Relaxed structures from a DFT study of a Si vacancy near the interface of SiO2 on 4H-SiC(1-100)

They can include metastable forms and reference structures, such as a clean host or a free molecule. Learned potentials proposed many of the starting structures, and made any amorphous part.

A periodic cell (C160H8O138Si223, net moment 2 μB), relaxed in HSE06:
529
Lattice="12.3112 10.0772 0 -12.3112 10.0772 0 -0.1149 0.7693 25.09" pbc="T T T"
O -3.406 12.134 0.083
Si -4.691 5.184 0.205
Si 4.496 5.263 0.167
C 7.729 7 0.233
C -4.549 7.096 0.227
C -7.691 7.24 0.176
C 4.593 7.184 0.158
H 3.034 10.03 0.185
H -9.276 10.057 0.206
Si -4.734 15.128 0.22
Si 4.528 15.389 0.185
Si 1.454 5.306 0.318
C 1.473 7.195 0.252
Si 1.477 15.384 0.335
C 1.5 17.278 0.261
Si -1.573 5.149 0.364
C -1.573 7.04 0.388
Si -1.587 15.196 0.385
C -1.579 17.094 0.379
Si 2.995 2.804 1.103
C -3.166 4.542 1.141
Si 6.154 7.75 1.06
Si -6.135 7.803 1.088
Si 3.048 7.759 1.137
Si 6.098 12.772 1.148
C -6.599 12.925 1.076
Si 3.033 12.874 1.131
C -6.324 14.462 1.06
C 6.072 14.664 1.062
Si -0.029 2.65 1.171
Si -3.133 2.693 1.238
C -0.025 4.536 1.184
C 3.004 4.688 1.18
Si -3.095 7.74 1.24
Si 9.197 7.725 1.211
Si -9.245 7.788 1.156
Si -0.038 7.764 1.206
C -3.115 9.623 1.25
C -0.087 9.643 1.217
C 3.041 9.629 1.207
C 6.166 9.64 1.172
C 9.183 9.631 1.194
C -9.256 9.662 1.23
C -6.129 9.705 1.245
Si -0.015 12.735 1.191
C -3.179 14.62 1.189
C -0.015 14.617 1.197
C 3.038 14.772 1.197
Si -0.037 17.834 1.193
C -0.08 19.714 1.21
Si -3.172 12.807 1.545
C -7.705 12.281 1.911
C 1.522 2.089 2.034
Si -7.704 10.338 2.045
Si 4.593 10.276 2.029
C 1.539 12.169 2.043
C 4.554 12.179 2.01
C -1.576 2.074 2.081
Si -10.816 10.276 2.058
Si -1.58 10.255 2.143
Si 1.5 10.275 2.052
Si 7.661 10.256 2.1
Si 10.716 10.253 2.107
C -1.533 12.14 2.135
C 7.63 12.157 2.078
Si -4.614 10.202 2.2
C 6.149 7.08 2.843
Si -6.198 5.22 2.885
Si -3.127 5.198 2.932
Si 3.041 5.249 2.947
Si 6.104 5.165 2.866
C -6.153 7.122 2.874
C 3.053 7.135 2.923
Si -3.131 15.31 2.944
C 3.062 17.225 2.934
Si -0.029 5.197 2.957
C -3.094 7.088 2.98
C -0.022 7.096 2.958
Si -0.025 15.28 2.966
Si 3.051 15.336 2.96
C -3.094 17.193 2.97
C -0.021 17.18 2.954
Si -4.51 12.764 3.69
Si -1.566 2.695 3.841
Si 1.523 2.708 3.812
C -4.666 4.588 3.812
C -1.58 4.581 3.826
C 1.513 4.594 3.844
C 4.582 4.602 3.808
Si -4.635 7.703 3.847
Si 1.518 7.744 3.832
Si 4.609 7.737 3.78
Si 7.661 7.721 3.813
Si -7.7 7.765 3.792
C -10.807 9.637 3.832
C 1.507 9.632 3.829
C 4.601 9.63 3.806
C -7.709 9.661 3.814
Si -7.698 12.803 3.753
Si 1.531 12.784 3.827
Si 4.579 12.786 3.803
Si 7.654 12.777 3.836
C -4.663 14.665 3.798
C -1.576 14.665 3.834
C 4.591 14.679 3.812
Si -1.557 17.812 3.849
Si 1.517 17.827 3.834
Si -1.554 7.718 3.86
C -4.621 9.572 3.927
C -1.561 9.603 3.886
C 7.666 9.613 3.853
C 10.74 9.621 3.864
Si -1.529 12.772 3.881
C 1.52 14.675 3.851
C -6.12 12.154 4.58
Si -0.027 0.184 4.727
C -0.019 2.079 4.709
Si -9.255 10.265 4.701
Si -6.169 10.264 4.711
Si -0.015 10.256 4.74
Si 3.057 10.256 4.702
Si 6.126 10.258 4.711
Si 9.203 10.251 4.737
C -3.066 12.131 4.738
C 9.203 12.149 4.721
C -9.235 12.16 4.663
C 0.006 12.154 4.736
C 3.059 12.154 4.705
C 6.116 12.152 4.694
Si -3.083 10.242 4.771
Si -4.648 5.211 5.599
Si -1.57 5.215 5.604
Si 1.51 5.223 5.617
Si 4.594 5.224 5.579
C -7.706 7.128 5.576
C -4.636 7.095 5.617
C -1.557 7.103 5.626
C 1.516 7.117 5.612
C 4.603 7.119 5.57
C 7.671 7.108 5.589
Si -4.65 15.289 5.576
Si -1.567 15.3 5.606
Si 1.512 15.303 5.624
Si 4.594 15.305 5.587
C -1.559 17.19 5.617
C 1.517 17.197 5.614
Si -9.249 12.781 6.444
Si -6.147 12.776 6.395
C -6.185 14.66 6.45
Si -0.027 2.702 6.479
C -3.101 4.583 6.487
C -0.037 4.59 6.498
C 3.059 4.593 6.487
Si -9.247 7.742 6.484
Si -6.171 7.742 6.479
Si -3.095 7.73 6.506
Si -0.024 7.736 6.511
Si 3.065 7.738 6.481
Si 6.138 7.739 6.47
C -9.259 9.631 6.477
C -6.172 9.633 6.483
C -3.083 9.616 6.529
C -0.02 9.624 6.51
C 3.053 9.626 6.48
C 6.135 9.627 6.48
C 9.215 9.626 6.505
Si -3.089 12.776 6.492
Si -0.019 12.781 6.499
Si 3.051 12.779 6.475
Si 6.127 12.775 6.461
Si 9.214 12.773 6.493
C -3.102 14.666 6.479
C -0.035 14.671 6.505
C 3.059 14.672 6.498
C 6.121 14.661 6.469
Si -3.102 17.814 6.489
Si -0.026 17.817 6.507
C -0.026 19.704 6.499
C 1.513 2.076 7.338
Si -7.713 10.258 7.345
C 4.594 12.149 7.328
C -7.694 12.152 7.28
C -4.637 12.151 7.336
C -1.553 2.082 7.391
Si -10.798 10.26 7.37
Si -4.63 10.258 7.372
Si -1.548 10.26 7.408
Si 1.516 10.258 7.38
Si 4.594 10.255 7.354
Si 7.674 10.258 7.369
Si 10.755 10.261 7.394
C -1.549 12.16 7.401
C 1.51 12.153 7.366
C 7.667 12.151 7.351
C -6.163 7.114 8.246
C 6.148 7.109 8.237
Si -6.183 15.293 8.219
Si 6.125 15.298 8.234
Si -3.098 5.22 8.265
Si -0.045 5.221 8.28
Si 3.059 5.218 8.273
C -3.094 7.112 8.278
C -0.032 7.113 8.293
C 3.066 7.112 8.266
Si -3.098 15.301 8.256
Si -0.045 15.301 8.284
Si 3.058 15.298 8.283
C -3.097 17.194 8.265
C -0.034 17.193 8.29
C 3.066 17.193 8.269
Si -7.702 12.778 9.046
Si 1.497 2.693 9.109
C -4.652 4.59 9.094
C 1.495 4.583 9.14
Si -7.685 7.73 9.14
Si 4.627 7.726 9.136
Si 7.678 7.743 9.145
C -10.805 9.627 9.148
C -7.71 9.615 9.112
C -4.624 9.629 9.142
C 4.601 9.611 9.118
C 7.684 9.629 9.139
Si -4.643 12.781 9.104
Si 1.495 12.771 9.13
Si 4.598 12.778 9.078
Si 7.668 12.78 9.117
C -4.651 14.667 9.085
C 1.494 14.662 9.149
Si -1.553 2.708 9.178
C -1.579 4.599 9.209
C 4.614 4.589 9.151
Si -4.631 7.744 9.151
Si -1.574 7.743 9.188
Si 1.519 7.738 9.152
C -1.545 9.632 9.182
C 1.508 9.625 9.158
C 10.761 9.633 9.171
Si -1.552 12.787 9.184
C -1.58 14.679 9.208
C 4.612 14.668 9.166
Si -1.579 17.822 9.181
Si 1.517 17.818 9.151
C -9.245 12.12 9.884
C -6.196 12.143 9.937
C 3.06 12.12 9.91
Si -9.245 10.224 9.996
Si 3.067 10.223 10.007
Si -6.177 10.261 9.982
Si -3.088 10.271 10.042
Si 6.133 10.261 9.985
Si 9.221 10.271 10.038
C 6.114 12.143 9.952
C -3.112 12.154 10.008
C 9.201 12.153 10.011
C -0.004 2.093 10.092
Si -0.015 10.266 10.087
C -0.008 12.171 10.107
Si -0.018 20.343 10.076
Si -4.659 5.231 10.838
Si -4.66 15.308 10.83
Si 1.486 5.23 10.906
C -7.642 7.112 10.925
C -4.627 7.131 10.933
C 1.522 7.121 10.928
C 4.67 7.109 10.92
C 7.683 7.13 10.928
Si 1.485 15.31 10.914
C 1.521 17.201 10.927
Si 4.652 5.215 10.963
Si -1.591 5.253 11.014
C -1.597 7.146 10.993
Si -1.593 15.332 11.013
Si 4.652 15.295 10.975
C -1.6 17.225 10.988
Si -9.267 12.772 11.584
Si 3.041 12.775 11.604
C 3.038 4.582 11.724
C -6.169 9.678 11.747
Si -6.239 12.751 11.689
Si 6.072 12.751 11.702
C 3.037 14.664 11.736
C -3.189 4.562 11.776
Si 3.115 7.692 11.765
Si -6.132 7.805 11.823
Si -0.026 7.757 11.807
Si 6.179 7.803 11.821
C -9.232 9.566 11.779
C 3.08 9.565 11.788
C -3.085 9.695 11.831
C 6.142 9.677 11.75
C 9.225 9.694 11.827
Si -3.1 12.762 11.778
Si 9.214 12.761 11.781
C -6.101 14.623 11.836
C -3.191 14.64 11.772
C 6.21 14.623 11.845
Si -0.029 17.836 11.801
Si 3.114 17.771 11.766
Si -0.006 2.747 11.907
C -0.041 4.643 11.916
Si -3.135 7.818 11.869
C -0.013 9.622 11.884
Si -0.009 12.828 11.918
C -0.044 14.724 11.921
Si -3.137 17.895 11.866
C -0.015 19.7 11.874
C 1.623 2.046 12.63
Si -7.715 10.279 12.633
Si 4.597 10.278 12.642
C 1.619 12.128 12.645
C -7.791 12.167 12.567
C -4.706 12.199 12.617
C 4.519 12.168 12.583
C 7.608 12.199 12.623
C -1.569 2.085 12.697
Si -10.736 10.218 12.675
Si 1.576 10.222 12.683
Si -4.66 10.334 12.655
Si 7.652 10.333 12.656
C -1.575 12.164 12.702
Si -1.546 10.293 12.785
Si 10.765 10.291 12.78
O -3.615 4.942 13.128
O -3.619 15.019 13.123
O 3.285 6.917 13.215
O 3.282 17.002 13.221
O -0.071 7.093 13.305
O -0.075 17.177 13.301
Si 2.988 5.329 13.428
Si 2.987 15.412 13.438
O -5.925 7.51 13.452
O 6.386 7.509 13.45
O -3.34 7.57 13.499
Si -5.159 14.522 13.499
Si 7.157 14.521 13.505
O -3.343 17.647 13.497
Si 0.083 5.498 13.604
Si 0.08 15.584 13.607
H -1.633 2.477 13.721
H -1.646 12.555 13.725
O 2.129 2.523 13.909
O 2.124 12.604 13.925
O -4.999 12.912 13.854
O 7.32 12.911 13.861
H -7.677 9.832 14.04
H 4.639 9.828 14.047
Si -8.544 12.855 14.099
Si 3.763 12.857 14.114
O 1.566 5.24 14.174
O -10.575 9.709 14.206
O -4.701 9.734 14.171
O 1.736 9.727 14.216
O 7.611 9.733 14.171
O 1.563 15.326 14.179
O 4.003 4.401 14.3
Si -4.654 8.108 14.323
Si 7.656 8.108 14.323
O 3.998 14.482 14.313
O -1.487 9.842 14.362
O 10.821 9.835 14.354
O -5.683 5.118 14.838
O -0.921 5.079 14.796
O -5.683 15.197 14.833
O -0.92 15.172 14.804
O -8.115 12.171 15.47
O 4.19 12.17 15.485
O 2.796 7.756 15.735
Si 1.767 9.015 15.66
Si 1.763 19.087 15.659
O 2.785 17.823 15.763
O -4.654 7.841 15.917
O 7.652 7.846 15.918
Si -1.122 9.432 15.89
Si -1.128 19.507 15.885
O 0.241 8.548 15.958
O 0.235 18.622 15.956
Si -0.978 4.691 16.364
O -7.236 6.421 16.447
O 5.077 6.422 16.448
Si -0.969 14.774 16.371
Si -6.204 15.25 16.358
Si 6.104 15.247 16.361
O -1.308 3.111 16.471
O -1.29 13.191 16.461
O -2.349 8.691 16.602
O -2.36 18.78 16.604
O -10.019 10.116 16.73
O 2.293 10.109 16.746
Si -8.317 7.539 16.837
Si 3.988 7.537 16.824
O -0.801 10.715 16.798
O 11.511 10.715 16.783
Si -8.113 12.929 16.901
Si 4.2 12.925 16.916
O -6.83 13.881 16.944
O 5.486 13.875 16.95
O 2.948 3.855 17.094
O 0.45 4.936 17.124
O -2.182 5.469 17.087
O -7.681 9.04 17.079
O 4.63 9.032 17.087
O 2.959 13.938 17.114
O 0.457 15.017 17.137
O -2.175 15.547 17.095
O -4.884 5.283 17.228
Si -3.802 8.369 17.229
Si 8.499 8.377 17.234
O -4.877 15.356 17.221
Si -0.628 2.044 17.477
Si -0.615 12.129 17.474
O 0.918 2.437 17.721
Si -8.713 10.166 17.699
Si 3.6 10.157 17.713
O 0.933 12.515 17.721
Si 1.525 3.934 17.832
Si 1.533 14.015 17.847
O -8.119 11.66 17.91
O 4.193 11.653 17.924
Si -3.519 5.548 17.993
O -4.523 9.657 17.953
O 7.773 9.658 17.97
Si -3.517 15.629 17.994
O 3.247 7.119 18.208
O 3.298 17.202 18.243
O -3.645 7.154 18.325
O -3.649 17.235 18.324
O -1.294 2.126 18.938
O -1.277 12.239 18.935
O -3.451 4.381 19.134
O -3.446 14.47 19.14
O -9.119 9.627 19.171
O 3.198 9.607 19.184
O 1.79 4.35 19.367
O 1.799 14.429 19.383
Si 3.324 8.027 19.548
Si -4.301 10.233 19.487
Si 7.983 10.225 19.512
Si -8.984 8.058 19.569
O -2.736 9.813 19.644
O 9.548 9.809 19.671
O -4.43 11.892 19.759
O 7.854 11.89 19.794
O 4.797 7.764 20.144
O -7.537 7.832 20.234
Si -3.774 13.353 20.299
Si 8.524 13.364 20.313
O -0.632 8.206 20.376
O 2.046 17.749 20.442
O -0.65 18.273 20.408
Si -1.068 2.182 20.539
O 2.064 7.643 20.456
O 6.969 9.331 20.468
O -5.316 9.362 20.453
Si -1.045 12.281 20.536
Si -1.654 9.419 20.77
Si -1.687 19.476 20.798
Si 1.174 4.364 20.859
Si 1.198 14.451 20.881
O 0.161 3.114 21.002
O 0.373 5.77 21.04
O 0.179 13.205 21.024
O -2.441 2.833 21.089
Si 0.599 7.375 21.072
Si 6.076 8.08 21.074
Si -6.227 8.159 21.112
O -0.799 10.768 21.065
O 11.475 10.753 21.093
O -2.426 12.913 21.085
O 0.396 15.855 21.066
Si 0.601 17.463 21.088
O 6.902 6.695 21.28
O -5.428 6.756 21.316
O -4.568 14.269 21.415
O 7.763 14.329 21.419
O 2.395 4.166 21.936
O -2.637 9.036 21.987
O 9.627 8.969 21.988
O 2.425 14.256 21.957
Si -4.534 5.703 22.179
Si -4.543 15.719 22.173
O -3.098 6.489 22.369
O -3.097 16.484 22.353
O 5.431 8.371 22.519
O 0.623 7.904 22.584
O -6.797 8.559 22.564
O 0.662 17.996 22.598
Si -2.949 7.945 23.101
Si -2.969 17.935 23.094
O 2.895 9.038 23.166
O -9.36 9.054 23.166
Si 2.699 4.525 23.482
Si 2.736 14.615 23.505
Si 4.441 8.951 23.63
O 4.051 5.428 23.742
O -5 5.494 23.73
Si 1.362 8.821 23.668
Si -7.827 9.063 23.676
O -11.555 10.32 23.706
O 0.657 10.306 23.695
O -5.005 15.495 23.724
Si 1.422 18.901 23.674
O 4.957 10.504 23.763
O 4.081 15.535 23.766
O 1.421 5.437 23.909
O 7.966 8.159 23.948
O -7.395 10.646 23.892
O 10.483 10.937 23.919
O 7.642 10.957 23.88
O 1.447 15.514 23.929
H -1.638 5.515 24.039
O -4.312 8.295 23.956
O -4.759 11.116 23.959
O -1.923 11.105 23.99
O -1.674 8.161 24.084
H -1.666 15.532 24.069
O -1.687 18.16 24.063
Si -0.342 1.041 24.587
O 2.817 3.277 24.552
Si -0.393 11.146 24.604
Si 6.17 11.189 24.576
Si 9.06 11.271 24.625
O 2.864 13.366 24.574
Si -3.341 11.34 24.748
Si -6.193 11.357 24.721
O -0.113 2.658 24.784
O -0.102 12.753 24.799
O 5.968 12.799 24.764
O 9.069 12.892 24.832
O -6.398 12.988 25.017
